| crystal | case | theory | remark | apparent barrier (transition state vs. separated reactants) [eV] | transition-state energy relative to the adsorbed state [eV] | ETS(inhibited) − ETS(uninhibited), each at its best site [eV] |
|---|---|---|---|---|---|---|
| amorphous SiO₂ surface with an OH density of 4.1 nm⁻² | reaction Mo(CO)6 → Mo(CO)5* + CO at a full inhibitor layer of CF3COOH (bound by CF3COOH + OH* → C2O2F3* + H2O; 3.4 per nm²), 1.45 nm² surface unit cell | ωB97M-V//r²SCAN+rVV10 | not checked against measurements; an unconfirmed saddle; one patch of a glass that a learned potential made; the slab has a lower form | 0.89 | 1.51 | 0.67 |